Simulation summary

| crystal | symmetry | theory | E<sub>form</sub> [eV per atom] |
|---|---|---|---|
| InAl<sub>5</sub>N<sub>6</sub> | P31m | RPBE | -0.99 |